Simulation summary

We ran harmonic transition-state theory on optB88-vdW//rev-vdW-DF2 on the reaction AlH3Br* → AlH2Br* + H* on Mo(110) (remark: the same calculation in rev-vdW-DF2 missed its lab check on barriers; a bond is so stretched that an adsorbate may be little more than its pieces) and found that its log10 k$_{fwd}$ (s⁻¹) at 200 °C is 12.5, its log10 k$_{fwd}$ (s⁻¹) at 300 °C is 12.6 and its log10 k$_{fwd}$ (s⁻¹) at 400 °C is 12.6.
We ran harmonic transition-state theory on rev-vdW-DF2 on *CHCHCCHO → *CHCHCCO + *H over Ru(10$\bar{1}$5) (remark: this method missed its lab check on barriers) and found that its log10 k$_{fwd}$ (s⁻¹) at 200 °C is 7.3, its log10 k$_{fwd}$ (s⁻¹) at 300 °C is 8.3, its log10 k$_{fwd}$ (s⁻¹) at 400 °C is 9.1 and its log10 of the reverse rate coefficient in s⁻¹ per surface site at 300 °C, for unit coverages of the reacting species is 6.1.
We ran harmonic transition-state theory on optB88-vdW//rev-vdW-DF2 on the reaction CCH2CH2CHCCH2CHC* → CCH2CH2CCCH2CHC* + H* on Ir(211) (remark: the same calculation in rev-vdW-DF2 missed its lab check on barriers) and found that its log10 k$_{fwd}$ (s⁻¹) at 200 °C is 2.0, its log10 k$_{fwd}$ (s⁻¹) at 300 °C is 4.0, its log10 k$_{fwd}$ (s⁻¹) at 400 °C is 5.3 and its log10 of the reverse rate coefficient in s⁻¹ per surface site at 300 °C, for unit coverages of the reacting species is -2.6.
We ran harmonic transition-state theory on RPBE//rev-vdW-DF2 on the reaction Al(CH3)* → Al* + CH3* on Al/Ni-terminated NiAl(110) and found that its log10 k$_{fwd}$ (s⁻¹) at 200 °C is -6.9, its log10 k$_{fwd}$ (s⁻¹) at 300 °C is -3.6, its log10 k$_{fwd}$ (s⁻¹) at 400 °C is -1.3 and its log10 of the reverse rate coefficient in s⁻¹ per surface site at 300 °C, for unit coverages of the reacting species is 11.6.
We ran harmonic transition-state theory on optB88-vdW//rev-vdW-DF2 on B–O bond cleavage in adsorbed BO, leaving B* and O*, on Al$_{3}$Ti(110) with Al termination (remark: the same calculation in rev-vdW-DF2 missed its lab check on barriers) and found that its log10 k$_{fwd}$ (s⁻¹) at 200 °C is 0.4, its log10 k$_{fwd}$ (s⁻¹) at 300 °C is 2.6 and its log10 k$_{fwd}$ (s⁻¹) at 400 °C is 4.1.
We ran harmonic transition-state theory on optB88-vdW//rev-vdW-DF2 on the bond-breaking step that turns adsorbed CH$_{3}$CHCHC(CH$_{3}$)O into adsorbed CH$_{3}$CCHC(CH$_{3}$)O plus hydrogen adatom on Al/Rh-terminated RhAl(110) (remark: the same calculation in rev-vdW-DF2 missed its lab check on barriers) and found that its log10 k$_{fwd}$ (s⁻¹) at 200 °C is 4.9, its log10 k$_{fwd}$ (s⁻¹) at 300 °C is 6.4, its log10 k$_{fwd}$ (s⁻¹) at 400 °C is 7.5, its log10 of the reverse rate coefficient in s⁻¹ per surface site at 300 °C, for unit coverages of the reacting species is 7.9 and its log10 of the reaction probability per gas-surface collision at 300 °C is 0.0.
When the reaction SiH2CH3* → SiHCH3* + H* on Cu(111) is calculated with harmonic transition-state theory on r²SCAN+rVV10//rev-vdW-DF2 (remark: the same calculation in rev-vdW-DF2 missed its lab check on barriers), the log10 k$_{fwd}$ (s⁻¹) at 200 °C is 10.6, the log10 k$_{fwd}$ (s⁻¹) at 300 °C is 11.0, the log10 k$_{fwd}$ (s⁻¹) at 400 °C is 11.3 and the log10 of the reverse rate coefficient in s⁻¹ per surface site at 300 °C, for unit coverages of the reacting species is 10.8.
We ran harmonic transition-state theory on optB88-vdW//rev-vdW-DF2 on the splitting of CH$_{2}$CH* into CH$_{2}$* and CH* on the tetragonal MoSi$_{2}$(112) surface with silicon as the outermost layer (remark: the same calculation in rev-vdW-DF2 missed its lab check on barriers; the surface itself rearranges) and found that its log10 k$_{fwd}$ (s⁻¹) at 200 °C is 4.0, its log10 k$_{fwd}$ (s⁻¹) at 300 °C is 5.3, its log10 k$_{fwd}$ (s⁻¹) at 400 °C is 6.2 and its log10 of the reverse rate coefficient in s⁻¹ per surface site at 300 °C, for unit coverages of the reacting species is 3.6.
We ran harmonic transition-state theory on r²SCAN+rVV10//rev-vdW-DF2 on the reaction PF2* → PF* + F* on Al-terminated RuAl(100) (remark: the same calculation in rev-vdW-DF2 missed its lab check on barriers; further bonds break past the saddle) and found that its log10 k$_{fwd}$ (s⁻¹) at 200 °C is 10.4, its log10 k$_{fwd}$ (s⁻¹) at 300 °C is 10.7, its log10 k$_{fwd}$ (s⁻¹) at 400 °C is 11.0 and its log10 of the reverse rate coefficient in s⁻¹ per surface site at 300 °C, for unit coverages of the reacting species is -3.0.
When *CFO → *CO + *F over Rh(211) is calculated with harmonic transition-state theory on r²SCAN+rVV10//rev-vdW-DF2 (remark: the same calculation in rev-vdW-DF2 missed its lab check on barriers; the saddle is mainly another motion than the bond's breaking; the slab's lower magnetic state isn't used), the log10 k$_{fwd}$ (s⁻¹) at 200 °C is 8.7, the log10 k$_{fwd}$ (s⁻¹) at 300 °C is 9.5, the log10 k$_{fwd}$ (s⁻¹) at 400 °C is 10.0 and the log10 of the reverse rate coefficient in s⁻¹ per surface site at 300 °C, for unit coverages of the reacting species is -2.4.
We ran harmonic transition-state theory on r²SCAN+rVV10//rev-vdW-DF2 on CH$_{2}$CH* dissociation into CH$_{2}$* and CH* on the Al/Co-terminated CoAl(110) surface (remark: the same calculation in rev-vdW-DF2 missed its lab check on barriers; the slab's lower magnetic state isn't used) and found that its log10 k$_{fwd}$ (s⁻¹) at 200 °C is 0.1, its log10 k$_{fwd}$ (s⁻¹) at 300 °C is 2.4, its log10 k$_{fwd}$ (s⁻¹) at 400 °C is 4.1 and its log10 of the reverse rate coefficient in s⁻¹ per surface site at 300 °C, for unit coverages of the reacting species is 0.8.
We ran harmonic transition-state theory on r²SCAN+rVV10//rev-vdW-DF2 on the surface step cyclo[C(CH$_{2}$CH$_{3}$)(SiI)CHCHCHCH]* → cyclo[C(CH$_{2}$CH$_{3}$)(Si)CHCHCHCH]* + I* on the Ni-terminated δ-Ni$_{2}$Si(100) surface, axes b < a < c (remark: the same calculation in rev-vdW-DF2 missed its lab check on barriers) and found that its log10 k$_{fwd}$ (s⁻¹) at 200 °C is 11.0, its log10 k$_{fwd}$ (s⁻¹) at 300 °C is 11.4, its log10 k$_{fwd}$ (s⁻¹) at 400 °C is 11.6 and its log10 of the reverse rate coefficient in s⁻¹ per surface site at 300 °C, for unit coverages of the reacting species is 1.5.
We ran harmonic transition-state theory on r²SCAN+rVV10//rev-vdW-DF2 on the cyclo[CH$_{2}$CH$_{2}$CH$_{2}$CH$_{2}$CH](a) → cyclo[CH$_{2}$CH$_{2}$CH$_{2}$CHCH](a) + H(a) step on a NbSi$_{2}$(10$\bar{1}$2) slab with Si termination (remark: the same calculation in rev-vdW-DF2 missed its lab check on barriers) and found that its log10 k$_{fwd}$ (s⁻¹) at 200 °C is 2.0, its log10 k$_{fwd}$ (s⁻¹) at 300 °C is 3.9, its log10 k$_{fwd}$ (s⁻¹) at 400 °C is 5.3 and its log10 of the reverse rate coefficient in s⁻¹ per surface site at 300 °C, for unit coverages of the reacting species is 4.3.
We ran harmonic transition-state theory on rev-vdW-DF2 on the cyclo[C(CH$_{2}$CH$_{3}$)(SiCl$_{3}$)CHCHCHCH](a) → cyclo[C(CH$_{2}$CH$_{3}$)(SiCl$_{2}$)CHCHCHCH](a) + Cl(a) step on a NiSi$_{2}$(111) slab with Si termination (remark: this method missed its lab check on barriers) and found that its log10 k$_{fwd}$ (s⁻¹) at 200 °C is 0.1, its log10 k$_{fwd}$ (s⁻¹) at 300 °C is 2.5, its log10 k$_{fwd}$ (s⁻¹) at 400 °C is 4.1, its log10 of the reverse rate coefficient in s⁻¹ per surface site at 300 °C, for unit coverages of the reacting species is -5.2 and its log10 of the reaction probability per gas-surface collision at 300 °C is -8.9.
When the reaction SiI* → I* + Si* on Si-terminated C49-TiSi2(021) (axes a < c < b) is calculated with harmonic transition-state theory on rev-vdW-DF2 (remark: this method missed its lab check on barriers; the barrier may be too low, as DFT didn't follow the whole path), the log10 k$_{fwd}$ (s⁻¹) at 200 °C is 8.1, the log10 k$_{fwd}$ (s⁻¹) at 300 °C is 8.8, the log10 k$_{fwd}$ (s⁻¹) at 400 °C is 9.4 and the log10 of the reverse rate coefficient in s⁻¹ per surface site at 300 °C, for unit coverages of the reacting species is 6.0.
We ran harmonic transition-state theory on optB88-vdW//rev-vdW-DF2 on the reaction SiCl2N(C(CH3)(NCH(CH3)2))(CH(CH3)2)* → iPr-amd* + SiCl2* on Co/Si-terminated CoSi(100) (iPr-amd: N,N'-diisopropylacetamidinate) (remark: the same calculation in rev-vdW-DF2 missed its lab check on barriers) and found that its log10 k$_{fwd}$ (s⁻¹) at 200 °C is 11.3, its log10 k$_{fwd}$ (s⁻¹) at 300 °C is 11.7, its log10 k$_{fwd}$ (s⁻¹) at 400 °C is 11.9 and its log10 of the reverse rate coefficient in s⁻¹ per surface site at 300 °C, for unit coverages of the reacting species is 10.1.
When the reaction CH3C(C)CH2* → CH3C(C)CH* + H* on Si-terminated TaSi2(10-12) is calculated with harmonic transition-state theory on RPBE//rev-vdW-DF2 (remark: the surface itself rearranges), the log10 k$_{fwd}$ (s⁻¹) at 200 °C is 6.4, the log10 k$_{fwd}$ (s⁻¹) at 300 °C is 7.5 and the log10 k$_{fwd}$ (s⁻¹) at 400 °C is 8.3.
When C$_{2}$H$_{5}$_ads → CH$_{3}$CH_ads + H_ads on silicon-terminated CoSi$_{2}$(111) is calculated with harmonic transition-state theory on RPBE//rev-vdW-DF2, the log10 k$_{fwd}$ (s⁻¹) at 200 °C is 5.2, the log10 k$_{fwd}$ (s⁻¹) at 300 °C is 6.5, the log10 k$_{fwd}$ (s⁻¹) at 400 °C is 7.3 and the log10 of the reverse rate coefficient in s⁻¹ per surface site at 300 °C, for unit coverages of the reacting species is 9.7.
We ran harmonic transition-state theory on optB88-vdW//rev-vdW-DF2 on the reaction MoO2(NH)Br2* + H* → MoO2(NH)Br* + HBr* on Mo/N-terminated β-Mo2N(001) (remark: the same calculation in rev-vdW-DF2 missed its lab check on barriers; close to its periodic image, so may depend on the cell's size; only an estimate, as no saddle converged) and found that its log10 of the forward rate coefficient in s⁻¹ per surface site at 200 °C, for unit coverages of the reactants is -3.5, its log10 of the forward rate coefficient in s⁻¹ per surface site at 300 °C, for unit coverages of the reactants is -0.4 and its log10 of the forward rate coefficient in s⁻¹ per surface site at 400 °C, for unit coverages of the reactants is 1.8.
We ran harmonic transition-state theory on RPBE//rev-vdW-DF2 on the reaction SiCH2CHCH2* → CH2CHCH2* + Si* on Si-terminated PtSi(011) (axes b < a < c) and found that its log10 k$_{fwd}$ (s⁻¹) at 200 °C is 7.3, its log10 k$_{fwd}$ (s⁻¹) at 300 °C is 8.5, its log10 k$_{fwd}$ (s⁻¹) at 400 °C is 9.3 and its log10 of the reverse rate coefficient in s⁻¹ per surface site at 300 °C, for unit coverages of the reacting species is 10.0.